Calculated properties

FeCuF₆ [R32] was studied in r2SCAN+U, where its formation enthalpy equals -2.16 eV per atom.
Ti2SnO4 [Pmma] was studied in r2SCAN+U+rVV10, where its formation enthalpy equals -2.77 eV per atom.